crystal & symmetry & method & bulk modulus [GPa] & measured \\
\hline
ordered Cd$_{0.5}$Zn$_{0.5}$S$_{0.875}$Se$_{0.125}$ & No. 156 & PET-OMat-S (machine-learned potential) & 57 & - \\
intermetallic Ru$_{3}$Al$_{5}$ & No. 38 & MACE-MPA-0 (machine-learned potential) & 153 & - \\
intermetallic RuZn$_{2}$Al$_{6}$ & No. 189 & PET-OMat-S (machine-learned potential) & 94 & - \\
intermetallic TaMnFeSn & No. 216 & LDA & 246 & - \\
intermetallic MgYAuGa & No. 216 & PET-MAD-S 1.6 (machine-learned potential) & 70 & - \\
YAlO$_{3}$ (yttrium aluminum oxide) & No. 148 & PBEsol & 178 & YAlO3 (GdFeO3-type perovskite, Pnma): bulk modulus = 192 GPa (isothermal, from high-pressure compression) \\
LiLa$_{2}$NbO$_{6}$ (lithium lanthanum niobium oxide) & No. 14 & MACE-MPA-0 (machine-learned potential) & 97 & - \\
Y$_{3}$ScC$_{2}$ (yttrium scandium carbide) & No. 166 & HSE06 & 72 & - \\
SrGeF$_{6}$ & No. 148 & PBEsol & 5 & - \\
intermetallic YNi$_{4}$Ga & No. 65 & PBEsol & 158 & - \\
SrGaAs (strontium gallium arsenide) & No. 156 & PET-OMAD-S (machine-learned potential) & 43 & - \\
SrCaMgN6C6O6 & R3 & MACE-MPA-0 (machine-learned potential) & 77 & - \\